HfZrO4 (HZO) in #7, missing O atom (VO), polar orthorhombic phase, Hf and Zr in alternate (001) planes, charge -1, spin 1/2, on the O site with 2 Hf and 2 Zr at a mean 2.19 Å, about C1 symmetry, nucleus: O with 2 Hf at 2.04 to 2.12 Å and 1 Zr at 2.15 Å, 4.39 Å from the atom with the most spin by HSE06 hybrid DFT -> principal ¹⁷O hyperfine value (smallest in size) -5.13 MHz, principal ¹⁷O hyperfine value (middle in size) -5.37 MHz, principal ¹⁷O hyperfine value (largest in size) -11.4 MHz, core-polarization part of the isotropic ¹⁷O hyperfine coupling 1.37 MHz
amorphous HfO2 with 6.7 F per nm², reaction Hf(NMe2)* + F* + HNMe2(g) → Hf(NMe2)2* + HF(g) at a top Hf atom (originally bonded to 5 F and 1 O), 1.19 nm² cell by HSE06-D3(BJ)//r²SCAN+rVV10 (remark: not checked against measurements; one patch of a glass that a learned potential made; the surface is metastable, as it has a lower form) -> reaction energy of the ligand's uptake 0.57 eV
Mo(CH2CHCH2)2 adsorbed on the Mo(110) surface by rev-vdW-DF2 -> shortest bond from adsorbate Mo to surface Mo 2.42 Å, shortest bond from adsorbate C to surface Mo 2.12 Å, Mo-C bond length within the adsorbate 2.42 Å, longest C-C bond length within the adsorbate 1.50 Å
amorphous Ta2O5 with 4.7 OH per nm², reaction C5H13O3Si* + H2O → C5H14O3Si + OH* at a full inhibitor layer of trimethoxy(propyl)silane (bound by Si(nPr)(OMe)3 + H* → SiC5H13O2* + CH4O; 1.6 per nm²), 1.27 nm² cell by r²SCAN+rVV10 (remark: one patch of a glass that a learned potential made; the slab has a lower form) -> Bader charge of the reacting Ta atom at the transition state 3.06 e, Bader charge of the reacting H atom at the transition state 0.64 e